First-principles data

We ran DFT-r2SCAN on an O atom (bonded to 2 In and 1 Ga; 3.42 Å from the defect) at an O vacancy (charge 0; the missing O was bonded to 1 In and 2 Ga; nearest metals Ga at 1.5 Å, Ga at 1.7 Å, In at 2.4 Å, In at 3.2 Å and Ga at 3.6 Å) in a-InGaZnO<sub>4</sub> model prepared by cooling at 3 K/ps (remark: not checked against measurements; a learned potential made the glass; with the core hole its sign may differ) and found that its O 1s binding energy shift without final-state effects, relative to the O average in the defect-free film is -0.30 eV and its initial-state O 1s core-level binding energy shift relative to the same atom in the defect-free structure is 0.11 eV.